compound; space group; system; theory; remark; result
Mg2YIn3; Cmmm; -; PET-OMAD-S (machine-learned potential); -; bulk modulus K 50 GPa
CaRuO3; -; slab cut parallel to the (001) plane, thickness ~8 Å, S replacing the outermost O atoms; HSE03; -; maximum local spin moment 1.019 μ_B
ordered In0.875Al0.125P0.5As0.5; Pm; -; DFT-HSE06; -; "computed largest eigenvalue gap in the neighborhood of the Fermi level 1.026 eV; computed highest occupied to lowest unoccupied eigenvalue gap 1.026 eV"
TaMo3SeS5Te2; Cm; -; rev-vdW-DF2; doubtful: it includes the strain energy of another functional's geometry; formation energy referenced to the Cm phases of TaMo3Se6Te2 and TaMo3S6Te2 -8.899 meV atom⁻¹
Hg6SeTe5; P2; As substitutional on Te (site 1 of 3), sublattice concentration 1/10; DFT-r2SCAN; -; "a 7.923 Å; unit cell dimension b 4.585 Å; c lattice constant 10.22 Å; average bond length at the dopant site (4 nearest neighbors) 2.698 Å; ΔV/V (per-atom volumes) -3.712 %"
ScTaO4; P2/m; neutral Ta vacancy, 24-atom cell, from the pure elements; r2SCAN+rVV10; doubtful: the cell, or its vacuum, may be too small for this result; formation energy E_f 14.2 eV
TaSi2; P3_212; Ti substitutional on Si, sublattice concentration 1/18; DFT-r2SCAN; -; near-Fermi-level density of states (DOS, window half-width ≈ 0.4 eV) 0.310 states/eV per atom
ZrSnS4; Pmc2_1; -; HSE06+D3; -; computed minimum direct band gap 1.721 eV